Computed values

tetragonal intermetallic MgPt2In (I4/mmm), +3% equibiaxial strain in (001), other strain components zero / PBEsol / electronic DOS in a window of about ±0.2 eV centered on the Fermi energy: 0.372 states/eV per atom / mean Fermi velocity ⟨v_F⟩: 7.370 10⁵ m/s / strain energy per atom: 28.70 meV atom⁻¹ / average in-plane normal stress (+ tensile, − compressive): 8.578 GPa
rhombohedral AgScO2 (silver scandium oxide) (R-3m) / PBEsol+SOC / electronic DOS in a window of about ±0.2 eV centered on the Fermi energy: 0.901 states/eV per atom
cubic intermetallic MgTiCuZn (F-43m) / SCAN / electronic DOS in a window of about ±0.2 eV centered on the Fermi energy: 0.475 states/eV per atom / mean Fermi velocity ⟨v_F⟩: 4.763 10⁵ m/s
orthorhombic MoS3 (molybdenum sulfide) (Imma), +2% equibiaxial strain in (001), other strain components zero / r2SCAN / electronic DOS in a window of about ±0.2 eV centered on the Fermi energy: 0.652 states/eV per atom / strain energy per atom: 11.85 meV atom⁻¹ / average in-plane normal stress (+ tensile, − compressive): 4.803 GPa
cubic FeSi2 (iron silicide) (Fm-3m) / GW (G0W0@PBEsol) / electronic DOS in a window of about ±0.2 eV centered on the Fermi energy: 0.904 states/eV per atom / mean Fermi velocity ⟨v_F⟩: 4.092 10⁵ m/s
tetragonal intermetallic Ir4PtAl5 (P4/mmm) / r2SCAN / electronic DOS in a window of about ±0.2 eV centered on the Fermi energy: 0.178 states/eV per atom
rhombohedral Y3C2 (yttrium carbide) (R-3m) / HSE06+D3(BJ) / electronic DOS in a window of about ±0.2 eV centered on the Fermi energy: 0.211 states/eV per atom
rhombohedral intermetallic Mg4LiAg2 (R-3m), lattice fixed to that of Mg4PdAg2 / HSEsol+SOC / electronic DOS in a window of about ±0.2 eV centered on the Fermi energy: 0.317 states/eV per atom
C54 TiSi2 (Fddd), +1.6% equibiaxial strain in (100), other strain components zero / HSEsol / electronic DOS in a window of about ±0.2 eV centered on the Fermi energy: 0.299 states/eV per atom
cubic Mo (Im-3m), uniaxial [110] strain of -0.5% / HSE06 / electronic DOS in a window of about ±0.2 eV centered on the Fermi energy: 0.442 states/eV per atom / mean Fermi velocity ⟨v_F⟩: 9.702 10⁵ m/s
trigonal intermetallic Au2In3 (P-3m1) / r2SCAN+SOC / electronic DOS in a window of about ±0.2 eV centered on the Fermi energy: 0.356 states/eV per atom
Hf3TaP4 (P3m1) / TM / electronic DOS in a window of about ±0.2 eV centered on the Fermi energy: 0.325 states/eV per atom
MoAlB4 (P6/mmm) / HSE06 / electronic DOS in a window of about ±0.2 eV centered on the Fermi energy: 0.306 states/eV per atom
tetragonal intermetallic Nb5VIn2 (I4/mmm) / WC / electronic DOS in a window of about ±0.2 eV centered on the Fermi energy: 0.611 states/eV per atom
tetragonal intermetallic ZrMoIr6 (P4/mmm) / MN15-L / electronic DOS in a window of about ±0.2 eV centered on the Fermi energy: 0.374 states/eV per atom
tetragonal Ba2IrO4 (barium iridium oxide) (I4/mmm), +2.4% shear deformation between [100] and [001] / r2SCAN / electronic DOS in a window of about ±0.2 eV centered on the Fermi energy: 0.505 states/eV per atom / strain energy per atom: 1.197 meV atom⁻¹ / shear stress: 1.043 GPa
PdGa (P213), on the lattice of PdAl / r2SCAN+rVV10 / electronic DOS in a window of about ±0.2 eV centered on the Fermi energy: 0.251 states/eV per atom
Pd3In2 (I4/mmm), on the lattice of Pd3Al2 / LDA / electronic DOS in a window of about ±0.2 eV centered on the Fermi energy: 0.321 states/eV per atom
hexagonal ordered ScTe0.5S0.5 (P6_3/mmc), (0001) biaxial strain, ε = -1.2% / LDA / electronic DOS in a window of about ±0.2 eV centered on the Fermi energy: 0.287 states/eV per atom / strain energy per atom: 3.110 meV atom⁻¹ / average in-plane normal stress (+ tensile, − compressive): -1.926 GPa
Ca3In2Al (Cmmm), on the lattice of Ca3In2Sn / HSE06 / electronic DOS in a window of about ±0.2 eV centered on the Fermi energy: 0.368 states/eV per atom
rhombohedral CaAl2Sb2 (calcium aluminum antimonide) (R-3m), lattice fixed to that of CaAl2As2 / PBEsol / electronic DOS in a window of about ±0.2 eV centered on the Fermi energy: 0.069 states/eV per atom
tetragonal intermetallic CuAgIn4 (P4/mmm) / HSE06 / electronic DOS in a window of about ±0.2 eV centered on the Fermi energy: 0.309 states/eV per atom
orthorhombic Hf4BN (Cmmm) / rSCAN / electronic DOS in a window of about ±0.2 eV centered on the Fermi energy: 0.502 states/eV per atom
orthorhombic intermetallic SrMgGaAl2 (Imm2) / HSE06 / electronic DOS in a window of about ±0.2 eV centered on the Fermi energy: 0.225 states/eV per atom